Calculated properties

YScAlN3 (Pmmm) by DFT (r2SCAN) (remark: doubtful: it includes the strain energy of another functional's geometry) => mixing energy relative to YSc2N3 and YAl2N3 in the Pmmm structure 15.89 meV atom⁻¹